Calculated properties

crystal, method, remark, thermochemical threshold Eth(0 K) [eV]
the gas-phase dissociative electron attachment e⁻ + TeH(tBu) → Te(tBu)⁻ + H, PBE0-D3(BJ)//ωB97X-D3(BJ), not checked against measurements, 0.93